Calculated properties

GGA-PBEsol predicts that the band of the antisymmetric Si-O stretch of O bonded to C and Si (mixed with the O-C stretch of CH3 bonded to O; one mode per cell) at the reacting site after the step Si-H* + Si(nPr)(OMe)3 → Si-Si(nPr)(OMe)2* + MeOH on (2×1)-reconstructed Si(100) surface with each dimer atom capped by a single H (1.2 nm² surface cell) (remark: the product may have lower forms) has a d<sub>avg</sub> of the bonds involved in the stretching mode of 1.658 Å.

r2SCAN+rVV10 predicts that the band of the O-H stretch of weakly hydrogen-bonded OH bonded to Si (the higher in wavenumber of 2 such; one mode per cell) at the reacting site before the step O-HfBr3* + H → O-HfBr2* + HBr (earlier: HfBr4 binds at O-H and loses Br as HBr) on low-cristobalite SiO<sub>2</sub>(101) (single-silanol coverage: 4.9 nm⁻²) (1.6 nm² surface cell) has a d<sub>avg</sub> of the bonds involved in the stretching mode of 0.964 Å, an interatomic force constant along the bond axis, from the Cartesian Hessian of 48.3 eV/Å² and a H···Br hydrogen bond distance of 2.67 Å.

rev-vdW-DF2 predicts that the band of the symmetric N-H stretch of hydrogen-bonded NH2 bonded to Al (one mode per cell) at the reacting site before the step N-H* + N-Hf(NH2)3* → (N)2Hf(NH2)2* + NH3 (earlier: HfCl4 binds at N-H and loses Cl as HCl, then NH3 replaces the grafted group's Cl with NH2, releasing HCl (three times)) on AlN(10-10) surface with each top-layer Al capped by one NH<sub>2</sub> and each top-layer N by one H (0.9 nm² surface cell) has a d<sub>avg</sub> of the bonds involved in the stretching mode of 1.028 Å.

rev-vdW-DF2 predicts that the band of the antisymmetric Ru-O stretch of O bonded to In and three Ru (2 modes per cell) at the reacting site after the step InMe3 → InMe2* + Me* on Ru(0001) covered by a quarter monolayer of hcp-hollow O in a (2×2) structure (1.0 nm² surface cell) (remark: the product may have lower forms) has a d<sub>avg</sub> of the bonds involved in the stretching mode of 2.080 Å.

rev-vdW-DF2 predicts that the band of the N-C stretch of CH3 bonded to N (mixed with the N-C stretch of CH2 bonded to C and N; C-C stretch of CH3 bonded to C; the higher in wavenumber of 2 such; 2 modes per cell) at the reacting site after the step Ge-H* + Hf(NEtMe)4 → Ge-Hf(NEtMe)3* + HNEtMe on Ge(100)-(2×1), with one H on each dimer atom (1.3 nm² cell) (remark: the product may have lower forms) has a d<sub>avg</sub> of the bonds involved in the stretching mode of 1.457 Å.

r2SCAN+rVV10 predicts that the band of the antisymmetric Rh-N stretch of NH2 bonded to two Rh (2 modes per cell) at the reacting site after the step N2H4 → NH2* + NH2* (N2H4 dissociates at its N-N bond) on bare Rh(111) surface (1.0 nm² surface cell) (remark: the product may have lower forms) has a d<sub>avg</sub> of the bonds involved in the stretching mode of 2.059 Å and an interatomic force constant along the bond axis, from the Cartesian Hessian of 7.7 eV/Å².

rev-vdW-DF2 gives the band of the Ga-O stretch of OH bonded to Ga (the higher in wavenumber of 2 such; one mode per cell) at the reacting site before the step O-H* + O-ZnEt* → (O)2Zn* + C2H6 (earlier: ZnEt2 binds at O-H and loses Et as C2H6) on InGaZnO<sub>4</sub> (amorphous, surface OH: 6.9 nm⁻²) (1.2 nm² surface cell) (remark: one small patch, and a learned potential made the glass) a d<sub>avg</sub> of the bonds involved in the stretching mode of 1.805 Å.

r2SCAN+rVV10 gives the band of the antisymmetric Hf-Cl stretch of Cl bonded to Hf (mixed with the antisymmetric In-O stretch of O bonded to Hf and three In; the higher in wavenumber of 2 such; one mode per cell) at the reacting site after the step O-H* + HfCl4 → O-HfCl3* + HCl on hydroxylated bixbyite In2O3(111), with 3.4 bridging OH per nm² (1.8 nm² cell) (remark: the product may have lower forms) a d<sub>avg</sub> of the bonds involved in the stretching mode of 2.353 Å and an interatomic force constant along the bond axis, from the Cartesian Hessian of 12.9 eV/Å².

r2SCAN+rVV10 gives the band of the antisymmetric N-H stretch of NH2 bonded to Si (the lower in wavenumber of 2 such; one mode per cell) at the reacting site before the step N-H* + HfCl4 → N-HfCl3* + HCl on amorphous Si<sub>3</sub>N<sub>4</sub> surface terminated with 4.3 NH<sub>2</sub> and 4.3 NH groups per nm² (1.2 nm² surface cell) (remark: one small patch, and a learned potential made the glass) a d<sub>avg</sub> of the bonds involved in the stretching mode of 1.015 Å and an interatomic force constant along the bond axis, from the Cartesian Hessian of 40.8 eV/Å².

r2SCAN+rVV10 predicts that the band of the antisymmetric C-H stretch of CH3 bonded to Si (4 modes per cell) at the reacting site after the step SiMe3* → SiMe2* + Me* (earlier: SiMe3(NMe2) dissociates at its bond to NMe2) on bare Ir(111) (1.0 nm² cell) (remark: the product may have lower forms) has a d<sub>avg</sub> of the bonds involved in the stretching mode of 1.096 Å and an interatomic force constant along the bond axis, from the Cartesian Hessian of 29.5 eV/Å².

r2SCAN+rVV10 gives the band of the Al-O stretch of OH bonded to two Al (mixed with the bend of OH bonded to two Al; one mode per cell) at the reacting site before the step O-H* + (O)2MoF4* → (O)3MoF3* + HF (earlier: MoF6 binds at O-H and loses F as HF, then the grafted group loses F as HF to another O-H) on hydroxylated α-Al<sub>2</sub>O<sub>3</sub>(0001) with a bridging OH density of 15.3 nm⁻² (1.4 nm² surface cell) a d<sub>avg</sub> of the bonds involved in the stretching mode of 1.801 Å and an interatomic force constant along the bond axis, from the Cartesian Hessian of 12.0 eV/Å².

GGA-PBEsol predicts that the band of the Ga-Cl stretch of Cl bonded to Ga (one mode per cell) at the reacting site after the step HfCl4 → HfCl3* + Cl* on GaN(10-10), clean surface (1.0 nm² surface cell) (remark: the product may have lower forms) has a d<sub>avg</sub> of the bonds involved in the stretching mode of 2.185 Å.